alpha-Al2O3 (R-3c), P on Al's site, charge +1, spin 1/2, about C3 symmetry, nucleus: P with 3 O at 1.64 Å, part of the defect and with the most spin
functional: HSE
remark: this charge is never the stable one
∫(ρ↑ − ρ↓) dV over the atom's Voronoi cell: 0.470 electrons
integrated s spin density inside the atomic PAW sphere: 0.262 electrons
p-orbital spin population in the atom's PAW sphere: 0.198 electrons
Nd↑ − Nd↓ in the atom's PAW sphere: 0.005 electrons